[HSE06-D3(BJ)//r²SCAN+rVV10] hydrogen-covered (110) surface of silicon, reaction Ga(CH3)3(g) + H* → Ga(CH3)2* + CH4(g) (exchange with a surface group; the two bonds swap partners) at a surface Si atom, 1.25 nm² cell (remark: not checked against measurements): activation barrier (from the adsorbed state) = 1.30 eV, transition-state energy (relative to the separated reactants) = 0.79 eV, reverse barrier (from the adsorbed products) = 1.89 eV, overall barrier (largest rise from any state to a later one, desorption included) = 1.30 eV
[ωB97M-V//r²SCAN+rVV10] a-SiO2 (4.1 OH/nm²), reaction C6H15OSi* + H* → C6H16OSi at a full inhibitor layer of butyl(dimethylamino)dimethylsilane (bound by SiMe2(nBu)(NMe2) + H* → SiC6H15* + C2H7N; 2.1 per nm²), 1.45 nm² cell (remark: r2SCAN+rVV10 missed its lab check on layers' densities and losses; a higher saddle may lie on the way; an unconfirmed saddle; one patch of a glass that a learned potential made; the saddle covers only part of the step; the slab has a lower form): activation barrier = 2.04 eV
[HSE06-D3(BJ)//r²SCAN+rVV10] H-covered Si(001)-2×1, with its top three layers of Ge, reaction H* + H* → H2(g) (recombinative desorption; both atoms leave one Ge atom) with both atoms from the first of two neighbouring top atoms that aren't dimerised (GeH-H and GeH-H), 2.36 nm² cell (remark: r2SCAN+rVV10 missed its lab check on barriers): activation barrier = 1.73 eV, reverse barrier (from the adsorbed products) = 0.70 eV